With PBEsol, we obtain for Sn₃P₄ (R-3m) a near-Fermi-level density of states (DOS, window half-width ≈ 0.2 eV) of 0.260 states/eV per atom.
With r2SCAN+SOC, we obtain for the (110) surface of BaCaZn (C2/m) (8.5 Å film) a near-Fermi-level density of states (DOS, window half-width ≈ 0.2 eV) of 0.906 states/eV per atom.
Calculations on the (110) surface of YZr4Ru5 (P4/mmm) (9.2 Å film) with HISS yield a near-Fermi-level density of states (DOS, window half-width ≈ 0.2 eV) of 0.598 states/eV per atom.
With HSE06, we obtain for Mg2NiAg (Fm-3m) a near-Fermi-level density of states (DOS, window half-width ≈ 0.2 eV) of 0.333 states/eV per atom and a mean Fermi velocity ⟨v_F⟩ of 10.64 10⁵ m/s.
Calculations on Ru(0001) (R-3m) (4.3 Å film) with rev-vdW-DF2 yield a near-Fermi-level density of states (DOS, window half-width ≈ 0.2 eV) of 1.420 states/eV per atom.
With rVV10, we obtain for a sheet of Zr3NbS8 (R-3m) (1 layer) a near-Fermi-level density of states (DOS, window half-width ≈ 0.2 eV) of 0.444 states/eV per atom.
Calculations on the (010) surface of Mn2Rh3Ge (Cmmm) (19.2 Å film) with PBEsol yield a near-Fermi-level density of states (DOS, window half-width ≈ 0.2 eV) of 0.522 states/eV per atom, a spin polarisation of the electronic states near the Fermi level of 46.44 % and a max. atomic spin moment m_s of 3.945 Bohr magnetons.
With r2SCAN+SOC, we obtain for BaPtPdAl2 (Cmme) a near-Fermi-level density of states (DOS, window half-width ≈ 0.2 eV) of 0.594 states/eV per atom.
Calculations on the (110) surface of Ti4Mo (I4/m) (10.1 Å film) with PBEsol yield a near-Fermi-level density of states (DOS, window half-width ≈ 0.2 eV) of 1.478 states/eV per atom.
Calculations on the (11-20) surface of RuNi (P3m1) (6.6 Å film) with PBEsol yield a near-Fermi-level density of states (DOS, window half-width ≈ 0.2 eV) of 1.773 states/eV per atom.
With r2SCAN, we obtain for Ca₂C₂At (C2/c) a near-Fermi-level density of states (DOS, window half-width ≈ 0.2 eV) of 0.497 states/eV per atom.
With HISS+SOC, we obtain for La₂ScGe₂(100) (P4/mbm) (11.2 Å film) a near-Fermi-level density of states (DOS, window half-width ≈ 0.2 eV) of 0.545 states/eV per atom.
Calculations on the (10-11) surface of PtAg (R-3m) (9.6 Å film) with r2SCAN yield a near-Fermi-level density of states (DOS, window half-width ≈ 0.2 eV) of 0.695 states/eV per atom.
With optB88-vdW, we obtain for Cr₃Co (Cmcm) (remark: doubtful) a near-Fermi-level density of states (DOS, window half-width ≈ 0.2 eV) of 0.764 states/eV per atom, a spin polarisation of the electronic states near the Fermi level of 53.68 % and a max. atomic spin moment m_s of 1.195 Bohr magnetons.
Calculations on ScNi2Al (Fm-3m) with optB86b-vdW yield a near-Fermi-level density of states (DOS, window half-width ≈ 0.2 eV) of 0.584 states/eV per atom and a mean Fermi velocity ⟨v_F⟩ of 4.917 10⁵ m/s.
With HSE06, we obtain for Ca₃Mg₂Al(110) (P4/mmm) (5.4 Å film) a near-Fermi-level density of states (DOS, window half-width ≈ 0.2 eV) of 0.702 states/eV per atom.
Calculations on Ti3MoC4 (R-3m) with r2SCAN+rVV10 yield a near-Fermi-level density of states (DOS, window half-width ≈ 0.2 eV) of 0.259 states/eV per atom.
Calculations on Fe₂Pd₈Al(100) (C2/m) (6.6 Å film) with HSE06 yield a near-Fermi-level density of states (DOS, window half-width ≈ 0.2 eV) of 0.383 states/eV per atom, a spin polarisation of the electronic states near the Fermi level of -29.54 % and a max. atomic spin moment m_s of 3.645 Bohr magnetons.
With BLYP, we obtain for L21 ScPt₂In(110) (11.5 Å film) (remark: doubtful) a near-Fermi-level density of states (DOS, window half-width ≈ 0.2 eV) of 0.460 states/eV per atom.
Calculations on TiVCrMn(110) (P4mm) (10.2 Å film) with vdW-DF2 (remark: doubtful: the cells may be in different spin or electronic states, so their differences needn't come from the stated change) yield a near-Fermi-level density of states (DOS, window half-width ≈ 0.2 eV) of 1.256 states/eV per atom.
Calculations on LaCoBC(001) (P4/nmm) (7.7 Å film) with r2SCAN yield a near-Fermi-level density of states (DOS, window half-width ≈ 0.2 eV) of 0.742 states/eV per atom and a max. atomic spin moment m_s of 0.839 Bohr magnetons.
With r2SCAN, we obtain for ZrTiSi₄(100) (Pmma) (7.2 Å film) a near-Fermi-level density of states (DOS, window half-width ≈ 0.2 eV) of 0.386 states/eV per atom.
With r2SCAN+SOC, we obtain for the (001) surface of La2Au (Pnma) (14.1 Å film) a near-Fermi-level density of states (DOS, window half-width ≈ 0.2 eV) of 1.032 states/eV per atom.
Calculations on LaAgCu(001) (C2/m) (11.5 Å film) with r2SCAN yield a near-Fermi-level density of states (DOS, window half-width ≈ 0.2 eV) of 0.640 states/eV per atom.